Calculated properties

| compound | symmetry | functional | interband part of Im ε(ω) at a photon energy of 3 eV | interband part of Im ε(ω) at a photon energy of 5 eV |
|---|---|---|---|---|
| LaNiIr | C2/m | r²SCAN | 17 | 9.7 |